Simulation summary

## Ag2SiO3 [Cmcm]
PBEsol results
effective mass of electrons: 0.67 m_0

## Sc2Ge2Te5 [P-3m1]
HSE06 results
theoretical lowest direct bandgap: 1.063 eV

## copper lead oxide Cu2PbO2 [C2/c], applied [001]–[010] shear of +3.38%
r2SCAN results
remark: doubtful
hole effective mass m_h* harmonically averaged over directions: 1.857 m_0

## calcium iron niobium oxide Ca2FeNbO6 [P4/mmm]
MACE-MPA-0 (machine-learned potential) results
atomic volume: 12.7 Å^3/atom

## tungsten chromium oxide WCrO6 [P4/mmm]
PET-OMat-S (machine-learned potential) results
second-order elastic constant C44: 57.48 GPa

## intermetallic TiW2NbCo8 [R3m]
LDA results
magnetic moment per atom: 0.01 Bohr magnetons per atom

## B2SbAs [P-4m2]
PET-OMat-S (machine-learned potential) results
atomic volume: 16.2 Å^3/atom

## hexagonal NiSe [P63/mmc]
r²SCAN+rVV10 results
heat of formation: -0.29 eV/atom
experiment: NiSe (phase not stated): formation enthalpy -14.1 kcal/mol (298 K)

## rock-salt PbSe [Fm-3m]
PET-OMat-S (machine-learned potential) results
remark: without LO-TO splitting
highest phonon wavenumber at q = 0 (without LO–TO splitting): 26 cm-1
experiment: zone-centre TO phonon 5.4 meV (far-infrared reflection)

## TlPbClI2 [P4/mmm], at 1.5 GPa
PBEsol results
ΔV/V_0: -6.043 %

## CrCuSeTe [P3m1], +1.6% axial strain in the [0001] direction
PBE results
magnetic moment per atom: 0.76 Bohr magnetons per atom

## CdHg3S3Se [Amm2]
PBE results
remark: without LO-TO splitting
highest phonon wavenumber at q = 0 (without LO–TO splitting): 260 cm-1

## GaAlO3 [R32]
PBE results
lattice constant a: 4.941 Å
c: 13.37 Å
crystal density: 5.101 g/cc
mean nearest-neighbour (NN) spacing: 1.914 Å
minimum first-shell distance around Al: 1.888 Å
longest Al–X distance (X = first-shell neighbor): 2.000 Å

## Ge2SeTe [R-3m]
LDA results
heat of formation: -0.16 eV/atom

## GaAl2BSb4 [Pmm2]
MACE-MPA-0 (machine-learned potential) results
heat of formation: 0.06 eV/atom

## calcium bismuth tin oxide CaBi2SnO6 [R-3], under biaxial strain of +1.5% in the (0001) plane, other dimensions fixed
MACE-MPA-0+D3(BJ) (machine-learned potential) results
strain energy: 4.931 meV per atom
average of the two in-plane principal stresses (tension taken as positive): 3.347 GPa

## aluminum tungsten nitride AlWN2 [Imm2], lattice parameters set to VWN2 values
PBE results
mean nearest-neighbour (NN) spacing: 2.120 Å
⟨d_NN⟩ (Al site, 6-fold coordination): 2.142 Å

## vanadium nitride VN [Fm-3m], under 9 GPa pressure
LAK results
remark: without LO-TO splitting
highest phonon wavenumber at q = 0 (without LO–TO splitting): 362 cm-1

## NbPtS4 [P2/m]
GFN1-xTB (tight binding) results
atomic volume: 16.3 Å^3/atom

## barium zirconium niobium oxide Ba2ZrNbO6 [P4/mmm]
revPBE results
density of electronic states g(E) within roughly 0.2 eV on either side of the Fermi level: 0.240 states/eV per atom

## SnZnSi2O6 [C2/c]
r2SCAN results
theoretical energy gap: 3.60 eV

## K2Ag2GeSe4 [Fddd]
r2SCAN results
theoretical lowest direct bandgap: 1.561 eV

## MnCdSn2O6 [R3]
PBE results
crystal density: 6.404 g/cc
mean nearest-neighbour (NN) spacing: 2.104 Å
lattice constant a: 5.497 Å
c: 14.89 Å
⟨d_NN⟩ (Mn site, 6-fold coordination): 2.243 Å

## intermetallic Cs3Rb [Fm-3m], under biaxial strain of +2% in the (111) plane, other dimensions fixed
PW91 results
theoretical energy gap: 0.00 eV